DFT results

In the lab, Fe1 O4 Sb1 (rutile, P42/mnm) shows a density of 6 g/cm³ (powder). With r2SCAN+rVV10, we obtain for tetragonal Fe1 O4 Sb1 (I41md) a mass density of 6.10 g/cm³, an E_hull (compound itself excluded from the hull) of -76 meV per atom and a cohesive energy of the solid of 4.86 eV/atom.
With PBE, we obtain for NaAcTe2 (Fm-3m) a mass density of 6.47 g/cm³ and a cohesive energy of the solid of 3.67 eV/atom.
Calculations on triclinic F6 Rb1 Sb1 Tl2 (P1) with r2SCAN+rVV10 yield a mass density of 6.12 g/cm³ and a cohesive energy of the solid of 3.75 eV/atom.
Calculations on tetragonal Co2 Ga1 Nb2 Sb1 (I-42d) with r2SCAN yield a mass density of 8.38 g/cm³, an E_hull (compound itself excluded from the hull) of -16 meV per atom and a cohesive energy of the solid of 5.01 eV/atom.
In the lab, Ba1 Se2 (C2/c) shows a density of 4.94 g/cm³ (ThC2 type, X-ray diffraction). Calculations on monoclinic Ba1 Se2 (C2/c) with PBE yield a mass density of 4.82 g/cm³, an E_hull (compound itself excluded from the hull) of -16 meV per atom and a cohesive energy of the solid of 3.79 eV/atom.
Calculations on RbTiF5 (Imma) with r2SCAN yield a mass density of 3.30 g/cm³, an E_hull (compound itself excluded from the hull) of 7 meV per atom and a cohesive energy of the solid of 5.00 eV/atom.
Calculations on rhombohedral Fe1 Li1 Se2 (R3m) with r2SCAN+rVV10 yield a mass density of 4.16 g/cm³, an E_hull (compound itself excluded from the hull) of 139 meV per atom and a cohesive energy of the solid of 3.60 eV/atom.
Calculations on Heusler CeCu2In with PBE yield a mass density of 8.22 g/cm³, an E_hull (compound itself excluded from the hull) of 3 meV per atom, a cohesive energy of the solid of 3.68 eV/atom and a DOS at EF of 1.26 per eV per atom.
With r2SCAN+rVV10, we obtain for triclinic Ca1 Cd1 H4 O8 Si2 (P1) a mass density of 3.72 g/cm³, an E_hull (compound itself excluded from the hull) of 20 meV per atom and a cohesive energy of the solid of 5.01 eV/atom.
Calculations on trigonal Ca1 Fe1 H1 O3 (P-3m1) with r2SCAN+rVV10 yield a mass density of 3.52 g/cm³, an E_hull (compound itself excluded from the hull) of 57 meV per atom and a cohesive energy of the solid of 5.09 eV/atom.
With r2SCAN, we obtain for hexagonal B2 Gd1 Ni3 (P6/mmm) a mass density of 8.82 g/cm³, an E_hull (compound itself excluded from the hull) of 80 meV per atom, a cohesive energy of the solid of 5.48 eV/atom and a DOS at EF of 0.56 per eV per atom.
Calculations on Rb2NiP2 (Ibam) with r2SCAN yield a mass density of 3.36 g/cm³, an E_hull (compound itself excluded from the hull) of 234 meV per atom, a cohesive energy of the solid of 2.92 eV/atom and a DOS at EF of 0.70 per eV per atom.
Calculations on hexagonal As3 C1 Ti5 (P63/mcm) with r2SCAN yield a mass density of 6.19 g/cm³, an E_hull (compound itself excluded from the hull) of 34 meV per atom, a cohesive energy of the solid of 5.41 eV/atom and a DOS at EF of 0.74 per eV per atom.
With r2SCAN, we obtain for orthorhombic Al3 Ga2 Ge1 Ti2 (C222) a mass density of 5.22 g/cm³, an E_hull (compound itself excluded from the hull) of 15 meV per atom, a cohesive energy of the solid of 4.14 eV/atom and a DOS at EF of 0.27 per eV per atom.
Calculations on hexagonal Co1 Na1 O4 Sn1 (P-6) with r2SCAN yield a mass density of 5.98 g/cm³ and an E_hull (compound itself excluded from the hull) of 77 meV per atom.
Calculations on LuTa3B5 (Cmcm) with PBE yield a mass density of 12.76 g/cm³, an E_hull (compound itself excluded from the hull) of 15 meV per atom, a cohesive energy of the solid of 7.41 eV/atom and a DOS at EF of 0.20 per eV per atom.
With r2SCAN, we obtain for tetragonal Cr1 F1 O4 Rb3 (I4/mcm) a mass density of 3.85 g/cm³, an E_hull (compound itself excluded from the hull) of -5 meV per atom and a cohesive energy of the solid of 4.31 eV/atom.
Calculations on cubic Mo1 Zn3 (Pm-3m) with r2SCAN yield a mass density of 8.66 g/cm³, an E_hull (compound itself excluded from the hull) of -43 meV per atom, a cohesive energy of the solid of 2.59 eV/atom and a DOS at EF of 0.21 per eV per atom.
Calculations on cubic O1 Re1 (Pm-3m) with PBE yield a mass density of 14.63 g/cm³, an E_hull (compound itself excluded from the hull) of 680 meV per atom, a cohesive energy of the solid of 5.92 eV/atom and a DOS at EF of 0.85 per eV per atom.
With PBE+U, we obtain for Bi2CoFeO6 (I4mm) a mass density of 7.57 g/cm³.
Calculations on RbNa3O2 (P4/nmm) with r2SCAN yield a mass density of 3.27 g/cm³, an E_hull (compound itself excluded from the hull) of 5 meV per atom and a cohesive energy of the solid of 2.89 eV/atom.
Calculations on γ-MgAgSb with r2SCAN yield a mass density of 5.88 g/cm³, an E_hull (compound itself excluded from the hull) of 197 meV per atom, a cohesive energy of the solid of 2.47 eV/atom and a DOS at EF of 0.39 per eV per atom.
Calculations on tetragonal Co2 Na1 S2 (I4/mmm) with r2SCAN yield a mass density of 4.04 g/cm³, an E_hull (compound itself excluded from the hull) of 52 meV per atom, a cohesive energy of the solid of 3.93 eV/atom and a DOS at EF of 0.34 per eV per atom.
Calculations on orthorhombic Fe1 Ge3 O8 (Cmmm) with r2SCAN+U yield a mass density of 5.84 g/cm³.
As measured, SnSe (Pnma) has a density of 6.18 g/cm³ (theoretical (fully dense) density) and a cohesive energy of 619 kJ/mol (heats of formation). With r2SCAN+rVV10, we obtain for SnSe (P63mc) a mass density of 5.61 g/cm³, an E_hull (compound itself excluded from the hull) of 78 meV per atom, a cohesive energy of the solid of 3.48 eV/atom and a DOS at EF of 0.08 per eV per atom.
Measurements on H1 Mn1 O2 (phase not stated) find a density of 4.3 g/cm³. Calculations on monoclinic H1 Mn1 O2 (Cm) with r2SCAN+U yield a mass density of 3.92 g/cm³ and an E_hull (compound itself excluded from the hull) of 30 meV per atom.
Measurements on Co2 O4 Si1 (Imma) find a density of 5.044 g/cm³ (β, wadsleyite type, X-ray density). With r2SCAN+U, we obtain for orthorhombic Co2 O4 Si1 (Imma) a mass density of 5.03 g/cm³ and an E_hull (compound itself excluded from the hull) of 23 meV per atom.
Calculations on trigonal Os1 Te2 Th2 (P-3m1) with PBE yield a mass density of 8.78 g/cm³ and a cohesive energy of the solid of 5.83 eV/atom.
In the lab, Na3AsS3 (P213) shows a density of 2.47 g/cm³. With r2SCAN+rVV10, we obtain for Na3AsS3 (R3c) a mass density of 2.65 g/cm³, an E_hull (compound itself excluded from the hull) of 12 meV per atom and a cohesive energy of the solid of 3.25 eV/atom.
With r2SCAN, we obtain for tetragonal Au2 Sc2 Tl1 (P4/mbm) a mass density of 11.12 g/cm³, an E_hull (compound itself excluded from the hull) of -19 meV per atom, a cohesive energy of the solid of 4.10 eV/atom and a DOS at EF of 0.45 per eV per atom.
Calculations on AgAuHgP2 (Cmcm) with r2SCAN+rVV10 yield a mass density of 8.96 g/cm³, an E_hull (compound itself excluded from the hull) of 10 meV per atom, a cohesive energy of the solid of 3.05 eV/atom and a DOS at EF of 0.00 per eV per atom.
Calculations on rhombohedral Au4 In1 Sn1 Y2 (R-3m) with r2SCAN yield a mass density of 11.75 g/cm³, an E_hull (compound itself excluded from the hull) of 38 meV per atom, a cohesive energy of the solid of 4.19 eV/atom and a DOS at EF of 0.28 per eV per atom.